Computed values

Crystal, Space group, System, measured, Theory, Remark, Result
cobalt metal (223), Fm-3m, "non-reconstructed, misoriented from the (111) plane", "Co (Fm-3m): mean surface energy = 2.282 J/m² (high temperature, near melting point)", r²SCAN+rVV10 on rescaled PBEsol geometries, not checked against measurements, γ_surf 2.91 J m-2
elementary step CHCHCCH* → C2H2* + CHC* on HfN(100) with mixed Hf/N termination, -, -, -, harmonic transition-state theory on r²SCAN+rVV10//rev-vdW-DF2, the same calculation in rev-vdW-DF2 missed its lab check on barriers, "log10 k_fwd (s⁻¹) at 200 °C -0.4; log10 k_fwd (s⁻¹) at 300 °C 2.0; log10 k_fwd (s⁻¹) at 400 °C 3.7; lg(k_rev/s⁻¹) at 300 °C, site-normalised, unit coverages 6.0"
the aqueous cleavage of the Ge-Si bond of GeH2(SiH3)-SiH3 (a cluster model of SiGe) by HF, -, "2 further explicit waters, etchant at 1 mol/L, direct path with no adduct", -, LC-ωPBE-D3(BJ)/SMD//B3LYP-D4, this method missed its lab check; ωB97M-V's barriers for Ge and SiGe are far above those from measured etch rates, ΔG‡ at 25 °C (maximum rise in G from the reactants or any prior minimum) 199.3 kJ/mol; common logarithm of the transition-state theory (TST) rate per bond per second in 1 molar etchant at 25 °C -22.1
protonolysis reaction MoOCl4(g) + HBr(g) → MoOBrCl3(g) + HCl(g), -, -, -, r²SCAN-D4//ωB97X-D3(BJ), the same calculation in ωB97M-V missed its lab check on activation energies, enthalpy barrier at 298 K with respect to the free reactants on the singlet potential energy surface 25.7 kJ/mol
clean GaN(10-10) surface, -, "ordered monolayer of the carboxylic acid C3H6O2 (R-COOH → RCOO* + H*, R = ethyl, H* on a surface anion)", -, optB88-vdW on rev-vdW-DF2 geometries, this kind of calculation missed its lab check, "most stable coverage by energy per molecule (among 2.43, 3.04 and 4.06) 3.04 molecules/nm²"
ferroelectric orthorhombic hafnium(IV) oxide, -, "La-F pair (La_Hf–F_O), charge +1, spin 1/2, on the O site with 3 Hf at a mean 2.10 Å, about C1 symmetry, nucleus: Hf with 7 O at 2.02 to 2.26 Å, 2.1 Å from the atom with the most spin", -, DD-PBE0 on HSE06 geometries, "a lower, rearranged state exists; the electron may be partly the host's own; the isotropic part lacks core polarization", isotropic hyperfine coupling constant of ¹⁷⁷Hf -24.1 MHz; ¹⁷⁷Hf dipolar HFC A_dip (A∥ = A_iso + 2A_dip) -0.83 MHz
"monoclinic ZrO2, space group P21/c, doped with lanthanum (12.5% of cation sites) and containing 3.12% compensating oxygen vacancies", -, "Zr28La4O62 SQS supercell, one configuration, matched to the polar phase's (001) plane at 0% biaxial strain, own lowest-energy orientation", -, r²SCAN+rVV10, not checked against measurements; the polar phase is strongly distorted, "energy difference from the polar Pca2_1 film, E − E_film(Pca2_1) 11.8 meV per formula unit"
elemental silicon, -, "C-Ge pair (C_i–Ge_Si), total spin moment of 1 μB in the +1 charge state and 0 μB in the 0 charge state", -, DD-r²SCAN, -, mass-weighted atomic displacement between the relaxed +1 and 0 charge states 0.88 amu^½ Å; maximum atomic displacement between charge states +1 and 0 0.07 angstrom
amorphous 1:4:1 indium-gallium-zinc oxide, -, "Ga atom (with a share of the trapped electrons; neighbours O at 1.88, 1.94, 1.96 and 2.03 Å; nearest metal Ga at 2.57 Å; 4.29 Å from the defect) at interstitial H (charge -1; as a hydroxyl; nearest metals Ga at 2.4 Å, In at 2.4 Å, Ga at 2.5 Å, Zn at 2.6 Å and Ga at 2.7 Å)", -, HSE06 ΔSCF on r²SCAN geometries, "not checked against measurements; a learned potential made the glass; metals trap two of the electrons, and in HSE06 such forms are almost never as stable as charge +1; without the cell's charged background, about 0.2 eV higher per unit of positive charge", core-electron binding energy shift ΔCEBE of Ga 2p from the Ga mean in the defect-free film 0.08 eV
interstitial C at the asymmetric 35.4° grain boundary (1 -4 1)/(-11 -4 5) (Σ27) in fcc Ir, -, "site ranked 2 of 148 from the most stable by a learned potential, 1.06 solute atoms per nm²", -, DFT (PBEsol), not checked against measurements, "ΔE_seg (reference: solute at its most stable site in bulk Ir, negative = favourable) -2.36 eV"
ditungsten nitride, I4_1/amd, migration of the Ge interstitial, -, r2SCAN meta-GGA, -, Bader charge on Ge at the saddle point -0.76 e; m_Ge at the TS 0 μB; V_rel (saddle point) 27.7 Å3; minimum Ge-W distance at the transition state 2.29 angstrom; minimum Ge-N distance at the transition state 2.87 angstrom
hydroxylated α-Al2O3(0001) surface (15.3 bridging OH nm⁻²), -, "reaction O-H* + Cu(acac)2 → O-Cu(acac)* + Hacac (first ligand exchange), 1.37 nm² slab cell", -, HSE06-D3(BJ)//r²SCAN+rVV10, r2SCAN+rVV10 missed its lab check on barriers; a lower path may exist; the saddle may be that of another motion, "activation barrier relative to the adsorbed state 1.56 eV; apparent activation energy (TS relative to the separated reactants) -0.48 eV; ΔE‡_rev (adsorbed products) 0.33 eV; maximum uphill energy along the full pathway through desorption, from any state to any later one 2.22 eV"
4H-carborundum, -, "H-Be pair (H_i–Be_Si), 4H polytype, charge -1, on the Si site with 4 C at 1.89 to 1.90 Å, atom: C with 1 H at 1.08 Å and 3 Si at 1.86 Å, 1.1 Å from the defect", -, r²SCAN ΔSCF, such values missed their lab check; it made C-H's shift too negative, C 1s binding energy shift with respect to the corresponding site in the pristine bulk -0.23 eV; C 1s binding energy minus its site-averaged value in the defect-free lattice -0.25 eV
α-cristobalite SiO2(101) slab with single (Q3) silanols at a coverage of 4.9 nm⁻², -, "Hf atom (in C4H11HfO2; bonded to H and 2 O, and to 2 O of the surface) of the adsorbed product of the step O-Hf(OEt)3* → O-HfH(OEt)2* + MeCH=O (earlier: Hf(OEt)4 monomer binds at O-H and loses OEt as EtOH), adsorption density 0.61 nm⁻²", -, PBEsol ΔSCF on r²SCAN+rVV10 geometries, not checked against measurements; the product may have lower forms; less sure for a transition metal in a compound, core-level Hf 4f7/2 binding-energy shift (relative to Hf bonded to 4 O in gaseous Hf(OEt)4) 0.50 eV
a shorted capacitor of polar (Pca21) Hf0.5Zr0.5O2 (111) between Ru(0001) electrodes, -, "6 cation planes thick, ordered alloy, hcp Ru strained to fit the film, single domain, polarization counted from cubic fluorite, with Ga in place of all the outermost cations and 1/2 O removed for each outermost cation at its top interface, polarized away from the top interface, at the interface that the polarization points away from", -, r²SCAN+rVV10, not checked against measurements; the film reconstructed here, O(film)–Ru(electrode) contacts per unit interface area 15.5 per nm²; minimum distance between O in the film and Ru in the electrode 1.97 angstrom; average O(film)–Ru(electrode) bond length 2.06 angstrom; Ga(film)–Ru(electrode) contacts per unit interface area 11.0 per nm²; minimum distance between Ga in the film and Ru in the electrode 2.53 angstrom; average Ga(film)–Ru(electrode) bond length 2.94 angstrom
molybdenum, Im-3m, "cleavage through a sheet of Ru on Mo sites in the (100) plane, 2.52 Ru atoms/nm² (1 per 4 primitive surface cells), charge-neutral supercell, cleaved between atomic layers 1.58 Å apart", -, r²SCAN+rVV10 on r²SCAN geometries, not checked against measurements; r2SCAN probably overstates the clean faces' magnetism, "W_sep(with Ru) − W_sep(pure) per Ru atom for rigid cleavage -1.16 eV; critical stress σc for rigid cleavage, estimated at the r²SCAN peak-stress opening 42.1 GPa; estimated change in peak cohesive stress (σ_max − σ_max,pure)/σ_max,pure at the r2SCAN peak-traction opening -5.6 %"
reactant complex of the gas-phase reaction Mo(cyclo[CH2CHCHCHCHCHCH])(CO)2 + Si(NH2)(OSiH3)3 → MoH(NHSi(OSiH3)3)(cyclo[CH2CHCHCHCHCHCH])(CO)2, -, singlet; second reactant: a molecular model of an amino group on oxide; surface modeled: silicon oxynitride, -, ωB97X-D3(BJ), -, distance between the H and N atoms whose bond is broken in the reaction 1.02 angstrom; Mayer bond index of the H-N bond that the reaction cleaves 0.90; Mo-H bond distance (bond that forms during the reaction) 2.76 angstrom; Mayer bond order of the new Mo–H bond made by the reaction 0.03; Mo-N bond distance (bond that forms during the reaction) 2.30 angstrom; Mayer bond order of the new Mo–N bond made by the reaction 0.36
cubic scandium sesquioxide, Ia-3, "Zr-Zr pair (Zr_Sc–Zr_Sc), charge 0, on the Sc site with 6 O at 2.08 to 2.16 Å, atom: Sc with 6 O at 2.08 to 2.32 Å, 3.4 Å from the defect", -, r2SCAN meta-GGA, -, ground-state Bader charge of Sc 1.96 e; shift in the QTAIM atomic charge of Sc from its value in the defect-free crystal -0.11 e
rock-salt Al0.75Sc0.25N co-doped with 2.08 at.% Zn and 2.08 at.% Hf (cation basis), -, "unstressed, disorder represented by a single Al34Sc12HfZnN48 quasirandom cell", -, DFT-LDA, the same calculation in HSE06 missed its lab check, calculated band gap Eg (counting any defect levels) 1.35 eV
reaction TiCpCl3* → Ti(cyclo[CCHCHCHCH])Cl3* + H* on Si-terminated C54-TiSi2(111) precovered with 8.8 Si per nm², -, simulation cell of 1.36 nm² in the surface plane, -, RPBE//rev-vdW-DF2, "the barrier may be far too high, as the top wasn't joined to the reactant; no saddle, as the path falls straight to the products; the reactant is unbound in this method, so this means little", "barrier along the proposed path, relative to the adsorbed reactant 1.42 eV"
"Si0.5Ge0.5(100)-(2×1), with one Cl on each dimer atom", -, "etch step Cl2(g) → Cl (held as an anion, near the surface but with no covalent bond to it) + Cl (on its neighbour Si and a further Ge), with the surface's Si-Ge parted (the first reaction of Cl2 near the Si-Si back bond of (*Ge)(*Si)SiCl2; once the site has reacted with 1 Cl2), lateral cell area of 1.22 nm²", -, RPBE//r²SCAN+rVV10, r2SCAN+rVV10 missed its lab check on barriers; a higher saddle may lie on the way; another bond may react more easily; includes the strain of a crowded layer; one random arrangement of the alloy, "activation barrier relative to the adsorbed state 1.27 eV; energy of the transition state relative to the isolated reactants 1.41 eV; backward reaction barrier 0.18 eV; Ea,overall (largest rise from any state to a later one) 1.41 eV"
gaseous InCl2(NH3), -, name: amminedichloroindium, -, binary-encounter-Bethe (BEB) theory on G0W0 levels//ωB97X-D3(BJ), not checked against measurements, total electron impact ionisation cross-section at 70 eV 14.9 Å²; total electron impact ionisation cross-section at 100 eV 14.4 Å²; total electron impact ionisation cross-section at 200 eV 11.4 Å²; total electron impact ionisation cross-section at 500 eV 6.75 Å²; total electron impact ionisation cross-section at 1000 eV 4.12 Å²
exit-channel complex of the gas-phase VOCl3 + Al(C2H5)3 → VO(C2H5)Cl2 + Al(C2H5)2Cl ligand exchange, -, spin multiplicity 1, -, ωB97X-D3(BJ), -, "S − ΣS(free reactants) at 298 K, 1 bar -172.2 J/(mol K); r(O–Al) for the extra bond linking the two reactants 1.99 angstrom; Mayer bond order for the additional inter-reactant O-Al bond 0.41; Hirshfeld fragment charge (first reactant) -0.15 e"
beta-gallium sesquioxide, C2/m, "Li-In pair (Li_i–In_Ga), charge +1, on the Ga site with 6 O at 1.94 to 2.07 Å, atom: In with 6 O at 2.07 to 2.21 Å, part of the defect", -, PBEsol ΔSCF on r²SCAN geometries, "such values missed their lab check, which had only other elements", In 3d core-level binding energy shift relative to substitutional In on the Ga site in charge state 0 0.42 eV
SiCl3OH adsorbed on Si-terminated tetragonal WSi2(112) precovered with 12.9 O per nm², -, 1.24 nm² cell, -, RPBE//rev-vdW-DF2, the same calculation in rev-vdW-DF2 missed its lab check on clean surfaces; the surface itself rearranges; it may split as it lands; may include a further rebuilding of the surface; it binds differently on the clean surface, change in adsorption energy relative to the clean surface (positive = weaker binding) -0.15 eV
elemental rhodium, Fm-3m, "free-standing 1.67 nm diameter [110] nanowire, periodic cell containing 43 atoms", -, r2SCAN meta-GGA, -, N_broken/N_bulk for bonds no longer than 3.23 Å in the ideal cut 14 %; share of atoms with fewer nearest neighbours than in the bulk (ideal cut) 47 %
amorphous InGaZnO4 with a low mass density of 5.24 g cm⁻³, -, "O atom (bonded to 1 In and 2 Ga; 3.28 Å from the defect) at an O vacancy with one H 2.3 Å away (charge +1; as H on metal; the missing O was bonded to 1 In, 1 Ga and 1 Zn; the metals nearest to the vacant site are In at 2.1 Å, Zn at 2.4 Å, Ga at 3.3 Å, In at 3.5 Å and Zn at 3.7 Å)", -, LAK on r²SCAN geometries, such values missed their lab check; a learned potential made the glass; includes a lasting rearrangement of the glass, ¹⁷O C_Q 5.51 MHz
tetragonal strontium titanium trioxide, I4/mcm, "Re incorporated on the Ti sublattice, total spin moment of 2 μB in the +1 charge state and 3 μB in the 0 charge state", -, HSE06 + one-dimensional multiphonon theory, "the carrier changes its orbital on the way; depends on the cell's size; may include a distortion of the host itself; such values missed their lab check badly, and real capture can be far faster", "direct multiphonon electron capture cross-section at room temperature, charge state +1 1.6e-14 cm²; direct multiphonon electron capture cross-section at 150 K, charge state +1 2.5e-14 cm²; direct multiphonon electron capture cross-section at 450 K, charge state +1 1.1e-14 cm²; electron capture coefficient Cn at room temperature by direct multiphonon capture, initial charge state +1 1.8e-07 cm³/s; apparent activation energy for thermally activated electron capture, from σn(T) near 300 K, capture at charge +1 -0.02 eV"
B diffusion along the W Σ13(510)[001] symmetric tilt GB (bcc), -, -, -, r2SCAN meta-GGA, this method missed its lab check, energy barrier for interstitial boron migration parallel to [001] 3.16 eV; energy barrier for interstitial boron migration parallel to [1-50] 4.58 eV
a shorted capacitor of polar (Pca21) Hf0.5Zr0.5O2 (001) between O-ended RuO2(100) electrodes, -, "6 cation planes thick, ordered alloy, rutile RuO2 strained to fit the film, abrupt single-domain model, polarization counted from cubic fluorite", -, r²SCAN+rVV10, not checked against measurements, algebraically smaller principal strain of the electrode made commensurate with the film (compression negative) -4.0 %; maximum in-plane principal strain applied to the electrode to match the film (positive for tension) -1.3 %
the aqueous oxidation of the Si-Si bond of SiH2(NH2)-SiH3 (a cluster model of silicon-rich nitride) by peracetic acid, -, "3 further explicit waters, etchant at 1 mol/L, multistep oxidation", -, ωB97M-V/SMD//B3LYP-D4, "this method missed its lab check; no saddle was found, so a constrained structure stands in for it", "Gibbs energy of activation Δ‡G for TS1 measured from the isolated reactants (formation of the Si-O bond, 25 °C) 21.0 kJ/mol"
gaseous BMe2(CH2SiMe3), -, name: dimethyl(trimethylsilylmethyl)borane, -, ωB97M-V//ωB97X-D3(BJ), -, C 2p weight in the hole orbital created by vertical ionization 68 %; Si 3p weight in the hole orbital created by vertical ionization 10 %; H 1s weight in the hole orbital created by vertical ionization 9 %; B 2p weight in the hole orbital created by vertical ionization 8 %; hole-orbital RMS radius (vertical ionisation) 2.1 angstrom